According to r2SCAN meta-GGA, AgBi2 (P6/mmm, #191) has a density of states within about 0.2 eV of the Fermi energy of 0.424 states/eV per atom and an average band velocity magnitude at EF of 9.599 10⁵ m/s.

At the GGA-PBE level, PtRu3 (P-6m2, #187) (-1.5% biaxial (0001) strain at constant perpendicular cell length) shows a density of states within about 0.2 eV of the Fermi energy of 1.010 states/eV per atom.

At the GGA-PBE level, RuCo (Cmmm) shows a density of states within about 0.2 eV of the Fermi energy of 1.603 states/eV per atom, an average band velocity magnitude at EF of 3.316 10⁵ m/s, a spin polarisation near the Fermi level of -18.40 %, a maximum local spin moment of 1.756 μ_B and an energy per atom referenced to the CuPt-type structure of 172.1 meV per atom.

At the optB88-vdW level, HfMoN2 (P-6m2, #187) shows a density of states within about 0.2 eV of the Fermi energy of 0.642 states/eV per atom and an average band velocity magnitude at EF of 2.731 10⁵ m/s.

According to PBEsol+D3(BJ), blue gold (AuIn2) ((001) in-plane biaxial strain of +1%) has a density of states within about 0.2 eV of the Fermi energy of 0.337 states/eV per atom, an average band velocity magnitude at EF of 11.48 10⁵ m/s, an E_strain of 1.647 meV per atom and a mean in-plane stress (negative in compression) of 1.180 GPa.

At the GGA-PBEsol level, Ge2NbSc (Pmn21, #31) ((100) in-plane biaxial strain of +1.5%) shows a density of states within about 0.2 eV of the Fermi energy of 0.291 states/eV per atom.

According to r2SCAN meta-GGA, SiTi (Cmmm, #65) ((010) in-plane biaxial strain of -1.6%) has a density of states within about 0.2 eV of the Fermi energy of 0.545 states/eV per atom, an E_strain of 5.529 meV per atom and a mean in-plane stress (negative in compression) of -3.374 GPa.

At the PBE+D3(BJ) level, In3GaSb4 (P3m1) (remark: doubtful) shows a density of states within about 0.2 eV of the Fermi energy of 0.027 states/eV per atom.

At the GGA-PBEsol level, Al2Sr (Fd-3m, #227) (fixed CaAl2 cell) shows a density of states within about 0.2 eV of the Fermi energy of 0.462 states/eV per atom, a ħω_p (directional average) of 5.160 eV and a bulk resistivity × MFP, directional mean of 12.73 10⁻¹⁶ Ω m².

According to DFT-LDA, Re2S3Se (P3m1) has a density of states within about 0.2 eV of the Fermi energy of 0.814 states/eV per atom and a maximum local spin moment of 0.000 μ_B.

At the revPBE level, C2VW (Pmm2, #25) shows a density of states within about 0.2 eV of the Fermi energy of 0.766 states/eV per atom and an average band velocity magnitude at EF of 2.848 10⁵ m/s.

At the rSCAN level, B2 ZrRu (Pm-3m) (at 12 GPa) shows a density of states within about 0.2 eV of the Fermi energy of 0.261 states/eV per atom, an average band velocity magnitude at EF of 7.229 10⁵ m/s, a ħω_p (directional average) of 5.276 eV and a bulk resistivity × MFP, directional mean of 14.96 10⁻¹⁶ Ω m².

At the GGA-PBE level, GaS4V (Cmmm, #65) (remark: doubtful) shows a density of states within about 0.2 eV of the Fermi energy of 0.389 states/eV per atom.

At the optB88-vdW level, S4VW (P-6m2, #187) (1 GPa) shows a density of states within about 0.2 eV of the Fermi energy of 0.312 states/eV per atom, a spin polarisation near the Fermi level of -39.64 % and a maximum local spin moment of 0.709 μ_B.

At the PBE+rVV10L level, Li2NbOsO6 (R3) (-1.2% biaxial strain in the (0001) plane) shows a density of states within about 0.2 eV of the Fermi energy of 0.602 states/eV per atom.

At the DFT-LDA level, N3NbTa2 (P-6, #174) ((10-10) in-plane biaxial strain of -1%) (remark: doubtful) shows a density of states within about 0.2 eV of the Fermi energy of 0.107 states/eV per atom.